{"formula": "Pb₂CdSeTe₂(010) surface", "sg": "Imm2", "case": "6.2 Å thin film", "xc": "HISS+SOC", "computed smallest direct gap [eV]": 1.111}
{"formula": "Ba₃Au₄Cu₂", "sg": "C2/m", "xc": "optB88-vdW", "density of states within about 0.2 eV of the Fermi level [states/eV per atom]": 0.386}
{"formula": "La4Zn3Ga", "sg": "R-3m", "case": "(11-20) surface, 10.4 Å film", "xc": "HSE06 hybrid DFT", "density of states within about 0.2 eV of the Fermi level [states/eV per atom]": 0.681}
{"formula": "Au₃Sb₂", "sg": "Ibam", "xc": "DFT (PBEsol)", "formation energy [eV/atom]": -0.01}
{"formula": "CuZnCr₄S₈", "sg": "I4̄m2", "case": "neutral Cu antisite on the Cr site (CuCr), calculated in a cell of 28 atoms", "xc": "HSE06 hybrid DFT", "remark": "doubtful", "largest spin moment on one atom [μB]": 3.012}
{"formula": "Mg4La3Ag4", "sg": "Immm", "xc": "r2SCAN meta-GGA", "remark": "doubtful: it includes the strain energy of another functional's geometry", "formation energy [eV/atom]": -0.24}
{"formula": "La₂Pd₂PAsO₂", "sg": "P4mm", "case": "neutral La-site vacancy (VLa) (site 1 of 2), calculated in a cell of 32 atoms", "xc": "PBEsol+DMFT", "largest lasting moment of a d shell in the paramagnet [μB]": 0.021, "largest instantaneous moment of a d shell [μB]": 0.822}
{"formula": "PtNi3CuAl3", "sg": "P4mm", "case": "Co substituting for Pt, 1 in 4", "xc": "HSE06 hybrid DFT", "remark": "doubtful: it includes the strain energy of another functional's geometry", "substitution energy [eV]": 2.00}
{"formula": "CoCrP₂(010) surface", "sg": "P2₁/m", "case": "10.7 Å thin film", "xc": "MS-B86bl", "remark": "doubtful: it includes the strain energy of another functional's geometry", "surface energy [J/m2]": 1.87}
{"formula": "TiW₂MoAl₁₂", "sg": "Pmm2", "case": "neutral Mo antisite on the W site (MoW) (site 2 of 2), 32-atom supercell, referenced to the pure elements", "xc": "HSE06 hybrid DFT", "remark": "doubtful: it includes the strain energy of another functional's geometry", "formation energy [eV]": -0.80}
{"formula": "Cs₂PdH₆", "sg": "Fm3̄m", "xc": "r2SCAN meta-GGA", "longitudinal speed of sound in a polycrystal [km/s]": 2.431, "transverse speed of sound in a polycrystal [km/s]": 1.248, "elastic Debye temperature [K]": 152.6}
{"formula": "Si₄CGe₃", "sg": "P4̄m2", "xc": "r2SCAN meta-GGA", "lattice constant a [Å]": 3.700, "lattice constant c [Å]": 10.58, "density [g/cm³]": 3.925, "mean distance to the nearest neighbour [Å]": 2.247, "mean distance from Ge to its 4 nearest neighbours [Å]": 2.342}
{"formula": "wurtzite CdS", "sg": "P63mc", "case": "Lu substituting for Cd, 1 in 18", "xc": "r2SCAN+D3(BJ)", "remark": "doubtful", "substitution energy [eV]": -1.71}
{"formula": "Hf9TiN4", "sg": "P-1", "case": "close pair", "xc": "HSE06 hybrid DFT", "density of states within about 0.4 eV of the Fermi level [states/eV per atom]": 0.399}
{"formula": "RbAgO₂(100) surface", "sg": "Cmcm", "case": "9.3 Å thin film", "xc": "MACE-MPA-0+D3(BJ) (machine-learned potential)", "surface energy [J/m2]": 0.35}
{"formula": "Sc2In3GaN6", "sg": "C2/m", "case": "(100) surface, 9.6 Å film", "xc": "PET-OMAD-S (machine-learned potential)", "surface energy [J/m2]": 1.84}
{"formula": "Ti₈Co₆PdPt", "sg": "P2/m", "xc": "r2SCAN meta-GGA", "remark": "doubtful", "formation energy [eV/atom]": -0.48}
{"formula": "MgCd₂Zn₃S₆", "sg": "Cm", "xc": "HSE06 hybrid DFT", "computed widest gap near the Fermi level [eV]": 2.953, "computed gap between filled and empty levels [eV]": 2.953}
{"formula": "Sc₅PSe₄", "sg": "I4/m", "case": "Cl atom occupying a Se lattice site (ClSe), substitution level 1/12", "xc": "DFT-LDA", "density of states within about 0.4 eV of the Fermi level [states/eV per atom]": 0.526}
{"formula": "Ir₂Co(100) surface", "sg": "C2/m", "case": "4.7 Å thin film", "xc": "r2SCAN meta-GGA", "work function [eV]": 5.04}
{"formula": "Nb2BAs", "sg": "P63/mmc", "xc": "mBEEF", "density of states within about 0.4 eV of the Fermi level [states/eV per atom]": 0.284}
{"formula": "Mg₂LaSi₂", "sg": "I4/mmm", "case": "neutral Mg-site vacancy (VMg), calculated in a cell of 25 atoms", "xc": "mBEEF", "density of states within about 0.4 eV of the Fermi level [states/eV per atom]": 0.449}
{"formula": "Nb₂Sn₃", "sg": "Cmce", "xc": "DFT (PBEsol)", "remark": "without LO-TO splitting", "highest zone-center phonon [cm-1]": 263}
{"formula": "CsKCd₂P₂(112̄0) surface", "sg": "P3̄m1", "case": "4.4 Å thin film", "xc": "PET-MAD-S 1.6 (machine-learned potential)", "surface energy [J/m2]": 0.40}